| Compound | Space group | Case | Functional | Result |
|---|---|---|---|---|
| NaZnPbSb | F-43m, cubic | on the lattice of NaHgPbSb | DFT-r2SCAN | mean distance to the nearest neighbour 3.333 Å; mean distance from the Zn site to its 8 nearest neighbours 3.333 Å |
| CF4 | Fdd2, orthorhombic | - | PBE0 | calculated band gap 12.46 eV |
| LaHI2 | R3m | - | r²SCAN+D3(BJ) | mean electron mass 1.39 electron masses |
| C10H6In2F4N4 | C2/m | - | HSE06+BSE | binding energy of the lowest direct exciton 1.183 eV; refractive index at 589 nm with excitons 1.835 |